DFT results

t-HfO2 (101) slab in vacuum (P42/nmc, 6 cation layers), indexed on a 3.6 × 3.6 × 5.2 Å cell, bare, doped with 2 N for O and 1 O vacancy per 45 Å² cell, dopants in the outermost cation layer by PBEsol on r2SCAN+rVV10 geometries (remark: not checked against measurements; the doped film is only metastable) => reaction energy for N doping by NH3 with H2O given off 2.385 eV per N, E_vac offset change vs. undoped film (dopant-side face − far face) 0.26 eV